DFT results

titanium monosilicide (TiSi) in Pnma, No. 62, interstitial W (W_i) diffusion, axes b < c < a / optB86b-vdW on r²SCAN geometries (remark: not checked against measurements) / ΔE (true interstitial − most stable form, on a host atom's site) 0.74 eV
trinickel silicide (Ni3Si) in Pm-3m, No. 221, interstitial Ru (Ru_i) diffusion / r²SCAN (remark: not checked against measurements) / ΔE (true interstitial − most stable form, on a host atom's site) 1.09 eV
ruthenium monosilicide (RuSi) in Pm-3m, No. 221, interstitial Ga (Ga_i) diffusion / PBEsol on r²SCAN geometries (remark: not checked against measurements) / ΔE (true interstitial − most stable form, on a host atom's site) 1.09 eV
VN in P-6m2, Ti migration by the interstitial mechanism / optB86b-vdW on r²SCAN geometries (remark: not checked against measurements) / ΔE (true interstitial − most stable form, on a host atom's site) 1.17 eV
hafnium(III) nitride (HfN) in Fm-3m, No. 225, interstitial Ga (Ga_i) diffusion / RPBE on r²SCAN geometries (remark: not checked against measurements) / ΔE (true interstitial − most stable form, on a host atom's site) 3.22 eV
zirconium boride (ZrB2) in P6/mmm, No. 191, interstitial Sn (Sn_i) diffusion / RPBE on r²SCAN geometries (remark: not checked against measurements) / ΔE (true interstitial − most stable form, on a host atom's site) 4.30 eV
tungsten mononitride (WN) in Pm-3m, No. 221, interstitial Os (Os_i) diffusion / optB86b-vdW on r²SCAN geometries (remark: not checked against measurements; a lower, disordered structure isn't counted) / ΔE (true interstitial − most stable form, on a host atom's site) 0.43 eV